{"formula": "cubic ordered Sn0.75Si0.25C", "sg": "P-43m", "case": "-0.75% (001) biaxial strain", "xc": "GGA-PBEsol", "crystal density [g/cm³]": 6.315, "average nearest-neighbor distance [Å]": 2.012, "minimum first-shell distance around Si [Å]": 1.922, "maximum first-shell bond length around silicon [Å]": 1.922, "strain component in the direction normal to (001) [%]": 0.664}
{"formula": "cubic Mn6FeNi", "sg": "Pm-3", "xc": "GGA-PBE", "remark": "doubtful", "crystal density [g/cm³]": 8.614, "average nearest-neighbor distance [Å]": 2.260, "unit cell dimension a [Å]": 4.407, "⟨d_NN⟩ (Mn site, 14-fold coordination) [Å]": 2.561}
{"formula": "body-centered cubic elemental tantalum", "xc": "GGA-PBE", "crystal density [g/cm³]": 16.39, "average nearest-neighbor distance [Å]": 2.877, "unit cell dimension a [Å]": 3.322, "⟨d_NN⟩ (Ta site, 8-fold coordination) [Å]": 2.877, "measured": "density = 16.6 g/cm³ (cubic), a = 3.32 Å (bcc)"}
{"formula": "hexagonal MoTaS2Se2", "sg": "P-6m2", "xc": "PBE+D3(BJ)", "crystal density [g/cm³]": 7.183, "average nearest-neighbor distance [Å]": 2.500, "unit cell dimension a [Å]": 3.285, "lattice parameter c [Å]": 12.35, "⟨d_NN⟩ (Ta site, 6-fold coordination) [Å]": 2.569}
{"formula": "hexagonal zinc monoxide", "sg": "P63mc", "xc": "GGA-PBE", "crystal density [g/cm³]": 5.448, "average nearest-neighbor distance [Å]": 2.004, "unit cell dimension a [Å]": 3.279, "lattice parameter c [Å]": 10.65, "⟨d_NN⟩ (O site, 4-fold coordination) [Å]": 2.005, "measured": "ZnO (phase not stated): density = 5.606 g/cm³ (hexagonal)"}
{"formula": "InGa4P5", "sg": "R3m", "xc": "DFT-LDA", "crystal density [g/cm³]": 4.413, "average nearest-neighbor distance [Å]": 2.349, "unit cell dimension a [Å]": 3.875, "lattice parameter c [Å]": 47.62, "⟨d_NN⟩ (P site, 4-fold coordination) [Å]": 2.377}
{"formula": "LiZnPTe4", "sg": "I-4", "xc": "GGA-PBEsol", "crystal density [g/cm³]": 4.833, "average nearest-neighbor distance [Å]": 2.527, "unit cell dimension a [Å]": 6.506, "lattice parameter c [Å]": 9.963, "d_avg (Te site to first-shell neighbours) [Å]": 2.468}
{"formula": "cubic ordered Ta3Ge0.5Si0.5", "sg": "Pm-3", "case": "+0.5% (110) biaxial strain", "xc": "GGA-PBEsol", "crystal density [g/cm³]": 14.86, "average nearest-neighbor distance [Å]": 2.604, "minimum first-shell distance around Ge [Å]": 2.843, "maximum first-shell bond length around germanium [Å]": 2.862, "strain component in the direction normal to (110) [%]": -0.504}